Calculated properties

Formula; Space group; System; Method; Remark; Result
rutile-type ZrO2; P42/mnm; neutral H interstitial, 24-atom cell; DFT-r2SCAN; -; largest shift of a host atom 0.342 Å
VPt₂SSe₅; Cm; free-standing 2D crystal, layer number N = 1; r²SCAN+D3(BJ); -; "mean distance to the nearest neighbour 2.430 Å; height between the outermost atoms 3.130 Å; lattice constant a 3.597 Å; lattice constant b 18.18 Å"
Pb₂CdSTe₂; P-3m1; (11-20) face, film thickness 13.0 Å; PET-MAD-S 1.6 (machine-learned potential); doubtful: the cells may differ in a second way, such as a distortion that only some of them made, so their differences needn't come from the stated change; surface energy 0.2 J/m²
RbScCr₂O₈; C2/m; neutral Li interstitial (Liᵢ), calculated in a cell of 36 atoms; PBEsol+U; -; "net spin moment of the cell 1 μB; largest spin moment on one atom 0.971 μB"
Fe₂Pd₆Cu; Fmmm; (100) face, film thickness 7.8 Å; PET-OMat-S (machine-learned potential); -; surface energy 1.6 J/m²
LuH3; P-3c1; neutral H vacancy (next to 9 H and 3 Lu), 24-atom cell, H-rich; DFT-HSE06; doubtful: it includes the strain energy of another functional's geometry; defect formation energy 1.0 eV
Pd₄Ni; I4/mmm; -; DFT-PBEsol; -; bulk modulus 205 GPa
Ta4Ru5Zn; P4/mmm; (110) surface, 6.7 Å film; HSE12; doubtful: it includes the strain energy of another functional's geometry; surface energy 2.5 J/m²
VNiSi; Pnma; (100) face, film thickness 5.9 Å; DFT-r2SCAN; -; work function 4.3 eV
Ga4Al3P4As3; R3m; -; DFT-HSE06; -; "calculated widest gap near the Fermi level 1.946 eV; calculated gap between filled and empty levels 1.946 eV"
MgAl₂SeS₃; Cm; -; DFT-PBEsol; -; bulk modulus 43 GPa
Y₂Sc₂CSb₂; I4/mmm; neutral Sb-on-Y antisite (Sb_Y), 35-atom supercell, referenced to the pure elements; DFT-r2SCAN; -; defect formation energy 3.4 eV